Calculated properties

| Crystal | Symmetry | Method | Result |
|---|---|---|---|
| TiRh₄Al₃ | P4/mmm | r²SCAN | minimum rhodium–aluminum bond distance d_min 2.59 Å; minimum titanium–rhodium bond distance d_min 2.62 Å |
| Dy3InN | Pm-3m | r²SCAN | minimum dysprosium–nitrogen bond distance d_min 2.40 Å; minimum dysprosium–indium bond distance d_min 3.39 Å |
| Nb2CrRu | P4/mmm | r²SCAN | minimum niobium–chromium bond distance d_min 2.67 Å; minimum niobium–ruthenium bond distance d_min 2.74 Å |
| La₈CuAu₂ | C2/m | r²SCAN | minimum lanthanum–gold bond distance d_min 3.00 Å; minimum lanthanum–copper bond distance d_min 3.10 Å |
| ScHfNi₂Sb₂ | I4̄2d | r²SCAN | minimum hafnium–nickel bond distance d_min 2.60 Å; minimum nickel–antimony bond distance d_min 2.62 Å; minimum scandium–nickel bond distance d_min 2.66 Å |
| ordered SnI₀.₅Cl₁.₅ | C2/m | r²SCAN+rVV10 | minimum tin–chlorine bond distance d_min 2.58 Å; minimum tin–iodine bond distance d_min 3.06 Å |
| Ti₆PdPt | Pm3̄ | r²SCAN | shortest Ti–Ti bond length 2.51 Å; minimum titanium–palladium bond distance d_min 2.82 Å; minimum titanium–platinum bond distance d_min 2.82 Å |
| RbAgNpBr₆ | P3̄1c | r²SCAN+rVV10 | minimum neptunium–bromine bond distance d_min 2.77 Å; minimum silver–bromine bond distance d_min 2.86 Å; minimum rubidium–bromine bond distance d_min 3.36 Å |